- Li3PtPd8 [R-3m]: r²SCAN density 8.791 g/cm³, mean NN distance 2.689 Å, lattice parameter a 5.182 Å, lattice parameter c 26.01 Å, avg. 1NN shell distance (Li site) 3.192 Å
- AgScS2O8 [C2/m]: r²SCAN density 3.495 g/cm³, mean NN distance 1.588 Å, lattice parameter a 8.397 Å, cell parameter along the b axis 5.347 Å, lattice parameter c 7.310 Å, lattice parameter β (conventional cell) 92.79 degrees
- InSbS4 [P-1]: GGA-PBEsol density 4.497 g/cm³, mean NN distance 2.399 Å, lattice parameter a 7.707 Å, cell parameter along the b axis 8.938 Å, lattice parameter c 9.284 Å, avg. 1NN shell distance (S site) 2.562 Å
- ReWSe4 [P-3m1]: rev-vdW-DF2 density 9.332 g/cm³, mean NN distance 2.538 Å, lattice parameter a 3.300 Å, lattice parameter c 25.89 Å, avg. NN distance at the Se site (3 neighbors) 2.541 Å